Calculated properties

- CaAu<sub>2</sub>O<sub>4</sub> (space group #88), F<sub>O</sub> center, in equilibrium with the host's decomposition products: r2SCAN with HSE06 band edges (remark: further charges may be stable) midgap formation energy 1.98 eV
- (010)-oriented Gd<sub>3</sub>NbO<sub>7</sub> surface (space group #2), terminated by half a plane of O, with 2 O, 2 Gd, 2 Gd, 2 O, 2 O and 2 O beneath, from the bulk band edges: HSE06 valence band maximum below the vacuum level 6.55 eV
- (100)-oriented ZrTi<sub>2</sub>Ga<sub>4</sub> surface (space group #139), terminated by 2 Ga, with ZrTi<sub>2</sub> beneath: r2SCAN E<sub>vac</sub> − E<sub>F</sub> 4.67 eV
- BaSc<sub>2</sub>(SeO<sub>3</sub>)<sub>4</sub> (space group #2), Vac<sub>Ba</sub> migration, ion charge: 2, path: the easiest: HSE06 on a learned potential's paths migration energy barrier 0.91 eV
- V<sub>5</sub>SiC<sub>2</sub> (space group #140), Al as a dilute alloying solute: r2SCAN (remark: it replaces Si) heat of solution ΔH<sub>sol</sub> at the solubility limit 0.94 eV, volume change 2.9 Å³ per solute atom
- YMn₇O₁₂ (space group Im3̄): r2SCAN+U net magnetic moment μ 1.40 μB/atom
- Y3CuSiS7 (space group P63), interstitial H: r2SCAN with HSE06 band edges (remark: further charges may be stable) (+1/-1) transition level above the valence band 1.47 eV, (+1/-1) transition level below the conduction band 1.28 eV
- (1-10)-oriented Cu<sub>2</sub>ZnSnSe<sub>3</sub>S surface (space group #1), CuSe-terminated, with ZnSe beneath, from the bulk band edges: HSE06 valence band maximum below the vacuum level 6.16 eV